Simulation summary

[DFT-r2SCAN] Ga₄AuAg₃Ca₂ (P4̄m2, no. 115): average Bader charge of Ca = 1.44 e, average Bader charge of Ag = -0.68 e, average Bader charge of Au = -0.99 e, average Bader charge of Ga = 0.04 e
[r2SCAN+rVV10] C₁₂H₂₂N₁₀O₈ (P1̄, no. 2): average Bader charge of C = 0.39 e, average Bader charge of H = 0.27 e, average Bader charge of O = -0.75 e, average Bader charge of N = -0.46 e
[DFT-r2SCAN] Zn₅AuCa (Pnma, no. 62): average Bader charge of Ca = 1.37 e, average Bader charge of Au = -1.04 e, average Bader charge of Zn = -0.07 e
[r2SCAN+U] Ti₂Li₃Na₃F₁₂ (P1̄, no. 2): average Bader charge of Na = 0.91 e, average Bader charge of Li = 0.91 e, average Bader charge of Ti = 2.20 e, average Bader charge of F = -0.82 e
[DFT-r2SCAN] AlCrMn₂ (Fm3̄m, no. 225): average Bader charge of Mn = -0.18 e, average Bader charge of Cr = 0.11 e, average Bader charge of Al = 0.25 e
[r2SCAN+U] cuprous chromite (P6₃/mmc, no. 194): average Bader charge of Cu = 0.60 e, average Bader charge of Cr = 1.85 e, average Bader charge of O = -1.22 e
[DFT-r2SCAN] Mn₂Gd₃C₆ (P6₃/m, no. 176): average Bader charge of Gd = 1.67 e, average Bader charge of Mn = 0.70 e, average Bader charge of C = -1.07 e
[DFT-r2SCAN] Ni₇Ti₃P₄ (C2/m, no. 12): average Bader charge of Ti = 1.53 e, average Bader charge of Ni = -0.14 e, average Bader charge of P = -0.89 e
[DFT-r2SCAN] La2Zn3Ge (Fmmm): average Bader charge of La = 1.42 e, average Bader charge of Zn = -0.53 e, average Bader charge of Ge = -1.26 e
[r2SCAN+rVV10] LaSr₃Ba₂Te₆ (C2/m, no. 12): average Bader charge of Ba = 1.35 e, average Bader charge of Sr = 1.46 e, average Bader charge of La = 1.66 e, average Bader charge of Te = -1.46 e
[DFT-r2SCAN] SmPd2Ge2 (I4/mmm): average Bader charge of Sm = 1.65 e, average Bader charge of Pd = -0.61 e, average Bader charge of Ge = -0.22 e
[DFT-r2SCAN] V₂K₂RbCsO₇ (C2/m, no. 12): average Bader charge of Cs = 0.86 e, average Bader charge of Rb = 0.87 e, average Bader charge of K = 0.89 e, average Bader charge of V = 2.22 e, average Bader charge of O = -1.13 e